With r2SCAN ΔSCF on r2SCAN+rVV10 geometries, we obtain for a surface Hf atom (bonded to 6 O, and to N of the adsorbate; 1.9 Å below the adsorbate-free surface's top heavy atom) beside the adsorbed product of the step O-H* + SiH2(NEt2)2 → O-SiH2(NEt2)* + HNEt2 on hydroxylated monoclinic HfO2(-111), with 2.3 terminal OH, 2.3 bridging OH and 2.3 H2O per nm² (coverage 0.76 per nm²) (remark: its lab check passed, but had no case like this; its calibration, in a metal, may not carry over; the product may have lower forms; less sure for a transition metal in a compound) an EB(Hf 4f7/2) (adsorbate-free surface E_vac = 0, calibrated to one experimental line) of 21.20 eV.